Formula  Space group  Theory  Result
orthorhombic PN$_2$H  P2$_1$2$_1$2$_1$, orthorhombic  r2SCAN  energy of formation -0.5 eV/atom
tetragonal V$_2$Ru$_3$In  P4/mmm, tetragonal  PBEsol  bulk modulus 218 GPa